| Formula | Space group | System | Method | Remark | Result |
|---|---|---|---|---|---|
| Ba5Ga5Sn | P-6m2 | - | optPBE-vdW | doubtful | density of states within about 0.4 eV of the Fermi level 0.423 states/eV per atom |
| Ir₄Nb₃Zn | P4/mmm, tetragonal | In substitutional on Zn, 1/4 substitution | SCAN+rVV10 | - | density of states within about 0.4 eV of the Fermi level 0.734 states/eV per atom |
| AlPt₅Si | P4/mmm, tetragonal | Ga substitutional on Al, 1/4 substitution | SOGGA11 | - | density of states within about 0.4 eV of the Fermi level 0.450 states/eV per atom |
| As₃AuNi₄Y₂ | P4̄m2, tetragonal | neutral Y-site vacancy, simulation box of 30 atoms | r2SCAN+rVV10 | - | density of states within about 0.4 eV of the Fermi level 0.592 states/eV per atom |
| MoPRh | Pnma, orthorhombic | - | r2SCAN meta-GGA | - | density of states within about 0.4 eV of the Fermi level 0.426 states/eV per atom |
| C₇Hf₃Ta₄ | P1, triclinic | neutral C-site vacancy (site 1 of 7), simulation box of 42 atoms | HSE06 hybrid DFT | - | density of states within about 0.4 eV of the Fermi level 0.195 states/eV per atom |
| β-molybdenum digermanide | - | Hf substitutional on Mo, 1/16 substitution | HSE03 | - | density of states within about 0.4 eV of the Fermi level 0.214 states/eV per atom |
| MoS₈V₂W | P3m1, trigonal | neutral Mo-on-vanadium antisite (site 1 of 2), simulation box of 36 atoms | rVV10 | - | density of states within about 0.4 eV of the Fermi level 0.300 states/eV per atom; spin polarisation near the Fermi level -18.67 %; net spin moment of the cell 3.168 μB; largest spin moment on one atom 0.803 μB |
| C₄TaTi₃ | Cmmm, orthorhombic | - | MS-PBEl | - | density of states within about 0.4 eV of the Fermi level 0.221 states/eV per atom |
| AlCTi₃ | R3̄m, rhombohedral | Cd substitutional on Al, 1/7 substitution | DFT (PBEsol) | - | density of states within about 0.4 eV of the Fermi level 0.644 states/eV per atom |
| Rh2Ge | Pnma | - | SOGGA | - | density of states within about 0.4 eV of the Fermi level 0.723 states/eV per atom |
| B2 AlIr | Pm3̄m, cubic | Sn substitutional on Ir, 1/16 substitution | DFT-LDA | - | density of states within about 0.4 eV of the Fermi level 0.387 states/eV per atom |